bare Co(0001) substrate, ordered monolayer of the amine C12H27N (R-NH2 → RNH2*, R = dodecyl), surface density 4.76 molecules per nm², 1 in each cell by rev-vdW-DF2 (remark: not checked against measurements; uncertain by about 0.2 μB) => adsorption-induced change in the spin magnetic moment of the ferromagnetic slab -0.3 μB per molecule